DFT results

Task: estimate the r²SCAN+U+rVV10 result for IOV (Pmmn).
Answer: nearest-neighbour V–O distance 1.97 Å and nearest-neighbour V–I distance 2.73 Å

Task: estimate the r²SCAN result for K6ZnF12 (R-3).
Answer: nearest-neighbour Zn–F distance 1.96 Å, shortest F–F bond length 1.97 Å and nearest-neighbour K–F distance 2.60 Å

Task: estimate the r²SCAN result for CdSeO$_{4}$·H$_{2}$O (P2$_{1}$/c).
Answer: nearest-neighbour H–O distance 0.99 Å, nearest-neighbour Se–O distance 1.63 Å and nearest-neighbour Cd–O distance 2.25 Å

Task: estimate the r²SCAN result for Sr2RhZrO6 (Fm-3m).
Answer: nearest-neighbour Rh–O distance 1.97 Å, nearest-neighbour Zr–O distance 2.05 Å and nearest-neighbour Sr–O distance 2.84 Å